Computed values

Calculations on ZrAgZn [P-6m2, hexagonal] with HSE06 yield a frequency of the lowest Γ-point optical mode (negative values denote imaginary frequencies) of 79.80 cm^-1. Calculations on ordered In0.2Ga0.8P0.2As0.8 [R3m, rhombohedral] with PET-OMat-S (machine-learned potential) yield an elastic tensor component C44 of 31.80 GPa, a Voigt-Reuss-Hill Poisson ratio ν_VRH of 0.248, a Vickers hardness HV from an empirical formula of 5.319 GPa, a vL (polycrystal) of 4.614 km s⁻¹, a transverse wave speed cT in a polycrystalline solid of 2.671 km s⁻¹ and a θD from the mean sound velocity of 304.5 K.